DFT results

DFT (LDA) predicts that AgZr2Au3 (space group P4/mmm) has a computed bandgap of 0.0 eV.
DFT-PBEsol gives zinc-blende AsB a computed bandgap of 1.1 eV. Experimentally, AsB (F-43m) has a band gap of 1.82 eV (zincblende).
DFT-HSE06 predicts that Ge3Pb2Sn7 (space group P3m1) has a computed bandgap of 0.0 eV.
DD-RSH-CAM predicts that AlGa7S8 (space group P3m1) (+1% [11-20] uniaxial strain) has a computed bandgap of 2.4 eV.
DD-r2SCANH predicts that Cu2KNaSeTe (space group C2/m) has a computed bandgap of 1.6 eV.
DFT-HSE06 gives Zn4SSe2Te (space group R3m) a computed bandgap of 1.3 eV.
HISS gives Mn2N (space group P6_3/mmc) a computed bandgap of 0.0 eV.
DFT-HSE06 gives MgCd2S3 (space group P3m1) (-3% biaxial strain in the (0001) plane, other dimensions held) a computed bandgap of 2.6 eV.